{"compound": "B-for-Si substitution at a Si dangling bond with three N back-bonds near the interface of Si3N4 on polar Al0.25Ga0.75N surfaces", "system": "5.1 Å into amorphous Si3N4 from interface 2 (N face, (000-1), of Al0.25Ga0.75N)", "method": "hybrid DFT (HSE06)", "remark": "one site in one model; shallow levels aren't counted", "stable charge state q for E_F anywhere in the Al0.25Ga0.75N band gap [e]": 0.00}
{"compound": "amorphous In-Ga-Zn oxide (In:Ga:Zn = 1:3:6)", "system": "Ga atom (bonded to 4 O; 3.90 Å from the defect) at an O vacancy (charge 0; the missing O was bonded to 1 Ga and 3 Zn; nearest metals Zn at 1.5 Å, Ga at 2.2 Å, Zn at 2.4 Å, Zn at 2.6 Å and Ga at 3.1 Å)", "method": "HSE06 on r²SCAN geometries", "remark": "such values missed their lab check; a learned potential made the glass; it may ionize in a larger cell", "C_Q(⁷¹Ga) [MHz]": 12.2}
{"compound": "an intermediate of the gas-phase protolysis Ta(OH)2Br3 + H2O → Ta(OH)3Br2 + HBr", "system": "singlet, whose only reacting bonds are the old H-O and the new Ta-O", "method": "PW6B95-D3(BJ)//ωB97X-D3(BJ)", "remark": "not checked against measurements", "relative enthalpy at 298 K (vs. separated reactants) [kJ mol⁻¹]": -1.5}
{"compound": "cubic ZnS (F-43m) containing 8.0×10²⁰ cm⁻³ substitutional In on Zn sites (3.12% site fraction)", "system": "periodically repeated neutral dopants, lattice constants fixed at the undoped r2SCAN values, no SOC", "method": "LAK on r²SCAN geometries", "remark": "not checked against measurements", "calculated mean energy of the in-gap dopant band (majority spin, VBM = 0) [eV]": 2.68, "calculated in-gap impurity band minimum above the VBM (majority spin) [eV]": 2.47, "calculated majority-spin in-gap impurity band maximum above the valence band edge [eV]": 2.72, "occupancy of the majority-spin in-gap impurity band [%]": 100, "proportion of the impurity-induced majority-spin gap states residing on indium [%]": 43, "fraction of the majority-spin in-gap impurity band localized on the nearest neighbors of In [%]": 46}
{"compound": "4H-SiC", "space_group": "P63mc", "system": "Ti on Si's site next to a vacancy of Si, on the hexagonal site of Si and the quasi-cubic site of Si, net spin 2 μB at charge -2 and 1 μB at charge -3", "method": "HISS + one-dimensional multiphonon theory with HSE06 coupling", "remark": "from an extrapolated curve; such values missed their lab check badly, and real capture can be far faster", "σ_n(T = 300 K) for direct multiphonon capture of an electron at a defect of charge -2 [cm²]": 6.5e-20}
{"compound": "Ag(C2H4NO2)(H2O)3(aq) = Ag(C2H4NO2)(OH)⁻ + 2 H2O + H⁺", "system": "ligand, in any protonation state: glycinate", "method": "r²SCAN-D4/SMD//B3LYP-D4 with no outer waters and a literature proton hydration energy", "remark": "the same calculation in ωB97M-V/SMD missed its lab check; the method's mean absolute error on like measurements is 4.0 log units", "−log K_a at 25 °C": 9.6}
{"compound": "a-InGaZnO4", "system": "In atom (bonded to 6 O; 2.89 Å from the defect) at an O vacancy holding one H (charge -1; as H on metal; the missing O was bonded to 2 Ga and 1 Zn; nearest metals Ga at 1.5 Å, Ga at 1.5 Å, Zn at 2.0 Å, Zn at 3.8 Å and In at 3.8 Å)", "method": "HSE06 on r²SCAN geometries", "remark": "such values missed their lab check, which had only other elements; a learned potential made the glass; metals trap two of the electrons, and in HSE06 such forms are almost never as stable as charge +1", "indium-115 quadrupolar coupling C_Q [MHz]": 161}
{"compound": "[As(C2H3O2)2(OH)(H2O)] dissolved in water", "system": "seesaw, singlet, ligand bound by 2 carboxyl O; ligand, in any protonation state: acetate", "method": "B3LYP-D4/C-PCM with 12 explicit outer waters", "mean coordination bond length ⟨As–O(carboxyl)⟩ [Å]": 1.909, "mean arsenic–oxygen distance for coordinated OH⁻ [Å]": 1.775, "mean bond length ⟨As–O_w⟩ [Å]": 2.697, "total number of HBs donated to the outer solvating waters": 2, "number of hydrogen bonds accepted from outer-sphere water molecules": 5}
{"compound": "ferroelectric LiTaO3", "space_group": "R3c", "system": "Sr on Li's site", "method": "r²SCAN with HSE06 band edges", "remark": "a further charge may be stable; this method missed its lab check", "highest stable charge state [e]": 1, "lowest thermodynamically stable charge state [e]": 0.00}
{"compound": "C on O's site with added H near the interface of amorphous SiO2 on β-Ga2O3(-201)", "system": "3.2 Å into β-Ga2O3 from interface 1", "method": "DFT (r2SCAN)", "remark": "one site in one model; a metastable level in HSE06; the passivant doesn't stay bonded at the defect; its depth differs with its charge; the same calculation in HSE06 missed its lab check", "(0/-1) charge transition level above the VBM of β-Ga2O3 [eV]": 1.36}
{"compound": "clean InAs (110)", "system": "reaction Te (adatom) + As (top layer) → Te (top layer) + As (adatom) (an adatom's exchange into the top layer), periodic surface cell, 1.57 nm²", "method": "HSE06-D3(BJ)//r²SCAN+rVV10", "remark": "not checked against measurements", "E_rxn [eV]": 0.16}
{"compound": "bixbyite In2O3", "space_group": "No. 206", "system": "bismuth replacing indium (Bi_{In}), In(C2) site, q = +2", "method": "DFT (r2SCAN)", "Bi off-centering distance d_off [Å]": 0.03}